Compound, Symmetry, Method, Density of states N(E) averaged over approximately E_F ± 0.4 eV [states/eV per atom]
intermetallic RhNiAl2, P4/mmm, PBEsol, 0.460